Simulation summary

We ran r2SCAN on CoFeTaTi [F-43m] and found that its a is 6.047 Å, its density ρ is 10.32 g cm⁻³ and its average nearest-neighbor distance ⟨dNN⟩ is 2.619 Å.